Substitutional Au next to substitutional Se in Si (total spin moment of 2 μB in the +1 charge state and 1 μB in the 0 charge state) was studied in HISS + one-dimensional multiphonon theory with HSE06 coupling (remark: the spin is unsure; from an extrapolated curve; other routes probably dominate; such values missed their lab check badly, and real capture can be far faster), where its direct nonradiative multiphonon electron capture cross section at T = 300 K, initial charge state +1 equals 5.9e-23 cm².